[Hartree-Fock] Ga₂Al₅As₂Sb₅ (space group R3m, #160): elastic constant C33 = 141.8 GPa, elastic constant C44 = 40.75 GPa, Poisson's ratio (Hill average) = 0.214, Vickers hardness (empirical estimate) = 6.893 GPa, longitudinal speed of sound in a polycrystal = 5.392 km/s, transverse speed of sound in a polycrystal = 3.252 km/s
[HSE] Ge₃Si₂C (space group P3m1, #156): elastic constant C33 = 239.6 GPa, elastic constant C44 = 63.42 GPa, Poisson's ratio (Hill average) = 0.223, Vickers hardness (empirical estimate) = 10.07 GPa, longitudinal speed of sound in a polycrystal = 6.543 km/s, transverse speed of sound in a polycrystal = 3.908 km/s
[GGA-PBEsol] Pd₆InSb (space group P6̄m2, #187): elastic constant C33 = 283.6 GPa, elastic constant C44 = 29.58 GPa, Poisson's ratio (Hill average) = 0.376, longitudinal speed of sound in a polycrystal = 4.561 km/s, transverse speed of sound in a polycrystal = 2.037 km/s, elastic Debye temperature = 273.3 K
[GGA-PBEsol] Nb₅In (space group P4/mmm, #123): elastic constant C33 = 233.7 GPa, elastic constant C44 = 39.87 GPa, Drude plasma energy (mean over directions) = 4.618 eV, Drude plasma energy (in the basal plane) = 5.033 eV, Drude plasma energy (along c) = 3.651 eV, resistivity times mean free path, ρλ (mean over directions) = 10.80 10⁻¹⁶ Ω m²
[GGA-PBEsol] ordered Zn₂PtIn₀.₅Al₀.₅ (space group P6̄m2, #187): elastic constant C33 = 173.2 GPa, elastic constant C44 = 22.46 GPa, Poisson's ratio (Hill average) = 0.391, longitudinal speed of sound in a polycrystal = 4.040 km/s, transverse speed of sound in a polycrystal = 1.707 km/s, elastic Debye temperature = 226.6 K
[GGA-PBEsol] Nb₂V₂CN₃ (space group P3m1, #156): elastic constant C33 = 819.6 GPa, elastic constant C44 = 235.2 GPa, Poisson's ratio (Hill average) = 0.230, longitudinal speed of sound in a polycrystal = 9.122 km/s, transverse speed of sound in a polycrystal = 5.400 km/s, elastic Debye temperature = 835.3 K
[HSE] Nb₂Ti₃Ir (space group R3̄m, #166): elastic constant C33 = 346.1 GPa, elastic constant C44 = 100.4 GPa, Poisson's ratio (Hill average) = 0.285, longitudinal speed of sound in a polycrystal = 5.949 km/s, transverse speed of sound in a polycrystal = 3.261 km/s, elastic Debye temperature = 423.0 K
[GGA-PBEsol] CdAgBi (space group P63mc): elastic constant C33 = 73.63 GPa, elastic constant C44 = 13.69 GPa, Poisson's ratio (Hill average) = 0.440
[r²SCAN] YSc₂S₃ (space group P3̄m1, #164): elastic constant C33 = 148.8 GPa, elastic constant C44 = 84.42 GPa, Poisson's ratio (Hill average) = 0.271, longitudinal speed of sound in a polycrystal = 6.628 km/s, transverse speed of sound in a polycrystal = 3.716 km/s, elastic Debye temperature = 463.0 K
[rVV10] MgAt₂ (space group P4₂/nmc, #137): elastic constant C33 = 19.55 GPa, elastic constant C44 = 7.35 GPa, Poisson's ratio (Hill average) = 0.338
[GGA-PBEsol] TiMoIr₃Co₃ (space group P4̄m2, #115): elastic constant C33 = 463.3 GPa, elastic constant C44 = 197.1 GPa, Poisson's ratio (Hill average) = 0.260, longitudinal speed of sound in a polycrystal = 6.000 km/s, transverse speed of sound in a polycrystal = 3.419 km/s, elastic Debye temperature = 484.5 K
[rVV10] Nb₂Se (space group P4/nmm, #129): elastic constant C33 = 72.42 GPa, elastic constant C44 = 20.88 GPa, Poisson's ratio (Hill average) = 0.274
[HSE] Ca₂RhZn₃ (space group R3̄m, #166): elastic constant C33 = 118.2 GPa, elastic constant C44 = 27.82 GPa, Poisson's ratio (Hill average) = 0.314, longitudinal speed of sound in a polycrystal = 4.356 km/s, transverse speed of sound in a polycrystal = 2.270 km/s, elastic Debye temperature = 282.4 K
[GGA-PBEsol] Sc₂Ge (space group P6₃/mmc, #194): elastic constant C33 = 155.8 GPa, elastic constant C44 = 55.59 GPa, Poisson's ratio (Hill average) = 0.301, longitudinal speed of sound in a polycrystal = 5.435 km/s, transverse speed of sound in a polycrystal = 2.900 km/s, elastic Debye temperature = 361.6 K
[LDA] Sn₃Sb₂Se₆ (space group P3̄1m, #162): elastic constant C33 = 94.35 GPa, elastic constant C44 = 28.78 GPa, Poisson's ratio (Hill average) = 0.305, longitudinal speed of sound in a polycrystal = 3.490 km/s, transverse speed of sound in a polycrystal = 1.849 km/s, elastic Debye temperature = 204.5 K
[GGA-PBEsol] TaNbCu₃Al₃ (space group P4mm, #99): elastic constant C33 = 206.5 GPa, elastic constant C44 = 77.17 GPa, Poisson's ratio (Hill average) = 0.297, longitudinal speed of sound in a polycrystal = 5.539 km/s, transverse speed of sound in a polycrystal = 2.978 km/s, elastic Debye temperature = 406.1 K